First-principles data

PET-OMAD-S (machine-learned potential) predicts that LuNaSe$_2$ (#166) has a mean atomic volume of 24.3 Å³ per atom. SevenNet-l3i5 (machine-learned potential) predicts that MnRu3Ga2 (P2/m) has a mean atomic volume of 13.7 Å³ per atom.